Computed values

compound & space group & system & method & remark & result \\
\hline
PtMg$_{2}$Sr & R3m & - & HSE06 & - & theoretical bandgap energy 0.0 eV \\
Al$_{6}$Ga$_{2}$Ru & P-62m & - & HISS & - & lowest ω$_{opt}$(Γ) (< 0 if imaginary) 98.69 cm-1 \\
Ca$_{6}$Se$_{3}$O$_{2}$ & C2/m & (001) biaxial strain, ε = -1% & r2SCANh & - & theoretical minimum direct energy gap 1.044 eV; strain energy E$_{s}$ 1.781 meV/atom; mean biaxial stress (tension positive) -1.278 GPa \\
CuAgSn8 & C222 & - & vdW-DF-cx & - & theoretical bandgap energy 0.0 eV \\
2H-SnS$_{2}$ & P-3m1 & uniaxial [11-20] strain of +2.4%, laterally clamped & r2SCAN+D3(BJ) & - & nearest-neighbor distance averaged over all atoms 2.562 angstrom; shortest S nearest-neighbour distance 2.562 angstrom; distance from sulfur to the furthest atom in its first coordination sphere 2.592 angstrom \\
ZnMg$_{3}$SeTe$_{3}$ & R3m & - & LDA & - & directional harmonic mean hole mass ⟨1/m$_{h}$*⟩⁻¹ 0.341 m0 \\
ZrScY$_{2}$P$_{4}$ & P2/m & - & OFR2 & doubtful: it includes the strain energy of another functional's geometry & formation energy per atom -1.7 eV/atom \\
NiTi & P21/m & +1.2% shear strain between [100] and [010] & r2SCAN & - & DOS within ~0.2 eV of E$_{F}$ 0.503 states/eV per atom; avg. Fermi velocity v$_{F}$ 2.686 10⁵ m/s; strain energy E$_{s}$ 0.573 meV/atom; shear stress τ 1.117 GPa \\
YAcNa$_{2}$Te$_{4}$ & P2/m & - & rVV10 & - & directional harmonic mean hole mass ⟨1/m$_{h}$*⟩⁻¹ 0.394 m0 \\
Ti$_{2}$LuYN$_{2}$O$_{4}$ & C2 & - & DD-r2SCANH+SOC & - & theoretical bandgap energy 2.7 eV \\
NiIn2 & Fm-3m & - & PBEsol+DMFT & - & max. long-lived d moment (PM state) 0.037 Bohr magnetons; maximum equal-time d-shell moment 0.942 Bohr magnetons; ratio of the quasiparticle effective mass to the band mass 1.140 \\
Hf3Nb5Ru4 & I4/mmm & -1% uniaxial strain along [001] & PBEsol & - & DOS within ~0.4 eV of E$_{F}$ 0.824 states/eV per atom; strain energy E$_{s}$ 0.876 meV/atom; σ$_{uniaxial}$ (tensile > 0) -1.541 GPa \\